DFT results

- Ag2CO3 (P2_1/m), F_O, 4f (0.29, 0.63, 0.41), μi fixed by equilibrium with the decomposition products: r2SCAN with HSE06 band edges (remark: further charges may be stable) E_f(q = +1, EF = E_VBM) 0.64 eV
- La4N2Se3 (C2/c), N on Se's site, site 4e at 0 0.4 0.25, in the growth that favours it most: r2SCAN+rVV10 with HSE06 band edges E_f(q = 0, EF = E_VBM) 2.21 eV, E_f(q = -1, EF = E_VBM) 2.91 eV
- cubic In2Ge2O7, Cl_O, Wyckoff position 48f (0.42, 0.12, 0.12), at the chemical potential limit most favorable to the defect: r2SCAN with HSE06 band edges (remark: further charges may be stable) E_f(q = +1, EF = E_VBM) -0.07 eV
- InNbO4 (C2/m), Ti_Nb, under the most favorable growth conditions for the defect: r2SCAN with HSE06 band edges (remark: further charges may be stable) E_f(q = 0, EF = E_VBM) 2.11 eV, E_f(q = -1, EF = E_VBM) 3.27 eV
- ZnTa2O6 (P4_2/mnm), Al_Zn, under the most favorable growth conditions for the defect: r2SCAN with HSE06 band edges E_f(q = 0, EF = E_VBM) 0.87 eV
- RbHSO4 (Pc), interstitial Rb, in the growth that favours it most: r2SCAN with HSE06 band edges (remark: further charges may be stable) E_f(q = +1, EF = E_VBM) -1.11 eV
- BaAg2O2 (I41/amd), Ba on Ag's site, in equilibrium with the phases into which the crystal would decompose: r2SCAN with HSE06 band edges E_f(q = +1, EF = E_VBM) 0.16 eV
- polar orthorhombic ZrO2, Ni_i, under the most favorable growth conditions for the defect: r2SCAN with HSE06 band edges (remark: further charges may be stable) E_f(q = +1, EF = E_VBM) -0.15 eV
- BaNdGaO4 (P2_12_12_1), La_Ba, under the most favorable growth conditions for the defect: r2SCAN with HSE06 band edges (remark: further charges may be stable) E_f(q = +1, EF = E_VBM) -2.80 eV, E_f(q = -1, EF = E_VBM) 6.10 eV
- KErO2 (R-3m), O_i, under the most favorable growth conditions for the defect: r2SCAN with HSE06 band edges E_f(q = +2, EF = E_VBM) 0.96 eV
- benitoite-type BaSnSi3O9, Si_Sn, under the most favorable growth conditions for the defect: r2SCAN with HSE06 band edges E_f(q = +1, EF = E_VBM) -0.34 eV, E_f(q = 0, EF = E_VBM) 0.79 eV
- K2AlF5·H2O (Cmcm), Si_Al, under the most favorable growth conditions for the defect: r2SCAN with HSE06 band edges E_f(q = +1, EF = E_VBM) -2.90 eV
- rock-salt CaS (Fm-3m), N on S's site, in the growth that favours it most: r2SCAN with HSE06 band edges (remark: further charges may be stable) E_f(q = +3, EF = E_VBM) 0.46 eV
- Ba2InGaO5 (Imma), Co_Ga, under the most favorable growth conditions for the defect: r2SCAN with HSE06 band edges E_f(q = 0, EF = E_VBM) 0.10 eV
- Sb2(SO4)3 (P2_1/c), Cu_i, under the most favorable growth conditions for the defect: r2SCAN with HSE06 band edges E_f(q = +3, EF = E_VBM) -3.73 eV
- Ca3WO6 (P2_1/c), Nb_W, under the most favorable growth conditions for the defect: r2SCAN with HSE06 band edges (remark: further charges may be stable) E_f(q = 0, EF = E_VBM) 1.53 eV, E_f(q = -1, EF = E_VBM) 2.58 eV
- Cu2TiTe3 (C2/m), Nb_Ti, under the most favorable growth conditions for the defect: r2SCAN with HSE06 band edges (remark: further charges may be stable) E_f(q = -1, EF = E_VBM) 1.19 eV
- SbO2F (Cc), Mo_Sb, in equilibrium with the competing phases the host would decompose into: r2SCAN with HSE06 band edges (remark: further charges may be stable) E_f(q = 0, EF = E_VBM) 0.27 eV
- Ge(TeO3)2 (P2_1/c), C_O, 4e (0.29, 0.15, 0.99), under optimal growth conditions for forming this defect: r2SCAN with HSE06 band edges E_f(q = +4, EF = E_VBM) -3.13 eV, E_f(q = +3, EF = E_VBM) -1.26 eV
- C2H10As2N2O4 (C2/c), Cl on O's site, site 8f at 0.2 0.1 0.2, in equilibrium with the phases into which the crystal would decompose: r2SCAN+rVV10 with HSE06 band edges E_f(q = +1, EF = E_VBM) -0.04 eV
- rutile GeO2, Si_Ge, under the most favorable growth conditions for the defect: r2SCAN with HSE06 band edges E_f(q = +1, EF = E_VBM) 0.46 eV, E_f(q = 0, EF = E_VBM) 0.69 eV
- chalcopyrite AgGaS2 (I-42d), Ga on S's site, in the growth that favours it most: r2SCAN with HSE06 band edges (remark: further charges may be stable) E_f(q = +3, EF = E_VBM) 0.94 eV, E_f(q = +2, EF = E_VBM) 1.28 eV
- ZnSeO3 (Pnma), Co_Zn, under the most favorable growth conditions for the defect: r2SCAN with HSE06 band edges E_f(q = +3, EF = E_VBM) -0.54 eV, E_f(q = 0, EF = E_VBM) 0.53 eV
- NdBi2O4Br (P4/mmm), Bi_Nd, under the most favorable growth conditions for the defect: r2SCAN with HSE06 band edges E_f(q = +1, EF = E_VBM) -0.60 eV, E_f(q = 0, EF = E_VBM) 0.02 eV